Simulation summary

When Mn3Co4Si (100) (I4/mmm, #139) is calculated with r²SCAN, the WF is 4.55 eV.
We ran HSE06 on La6WO12 (R-3) and found that its calculated smallest direct gap is 4.75 eV, its calculated fundamental gap including spin–orbit effects is 4.63 eV, its crystallographic density Dx is 6.64 g/cm3 and its formation energy with respect to competing phases is -7 meV per atom.
When chalcopyrite MgSiAs2 (I-42d) is calculated with derived from a search for surface states (r2SCAN) (remark: may differ on a face or cut of like energy), the semilocal Eg(surface)/Eg(bulk) is 72 %.
When ReGaGe (110) (I4mm, #107) is calculated with RPBE, the adsorption energy of atomic hydrogen at the GGA-RPBE level is -0.733 eV.
We ran r²SCAN on interstitial F (F(i)) in CaNbO3 (Pnma, #62) and found that its F–host binding energy for a single guest atom is 3.35 eV, its lattice volume expansion due to a single fluorine interstitial is 4.3 Å3 and its net cell magnetic moment change ΔM for one added F atom is 0.63 μ_B.
When CuGa3P2Se2 (P-4m2) (gap: HSE06, wavelength: 589, thickness: 500) is calculated with r2SCAN with independent particles and HSE06's gap, at long wavelengths, the n(0) (IPA) is 2.89 and the static birefringence Δn (IPA) is 0.079.
We ran r²SCAN on Ti7NbN8 (Fm-3m, #225) and found that its rigidity modulus is 196 GPa and its Young modulus is 484 GPa.
We ran r²SCAN on BeZnGe2As4 (211) (I-4, #82) and found that its surface energy per unit area is 0.90 J/m^2.
We ran r²SCAN on Nb12InSn3 (Pmmm, #47) (species: O2) and found that its energy released on O2 uptake is 8.76 eV per molecule and its O2 mass uptake (step 1) is 2.6 %.
When AgIn2AsS2 (001) (I-4m2, #119) is calculated with r2SCAN+rVV10, the ionization potential (IP) is 5.53 eV.
When Ba7MgTa32O88 (P312) is calculated with r²SCAN, the heat of formation is -3.17 eV/atom.
We ran r2SCAN+rVV10 on SiAs4Se8 (P1, #1) and found that its bulk elastic modulus is 23 GPa.
We ran r²SCAN on perovskite ZnGeO3 (Pnma, #62) and found that its magnetic moment is 0.00 μB per atom.
We ran HSE06 on Ba2InSe4 (P21/c) and found that its calculated smallest direct gap is 2.01 eV and its calculated fundamental gap including spin–orbit effects is 1.98 eV.
We ran r²SCAN on LiSrGaN2 (P21/c, #14) and found that its crystallographic density Dx is 4.88 g/cm3, its formation energy with respect to competing phases is 11 meV per atom and its cohesive energy (E_coh) is 3.90 eV/atom. In the lab, LiSrGaN2 (monoclinic) shows a density of 4.914 g/cm³ (173 K, calculated from X-ray cell).
When Rh4Pt5 (I4/mmm, #139) (no spin) is calculated with r²SCAN, the mean atomic volume is 14.6 A^3/atom.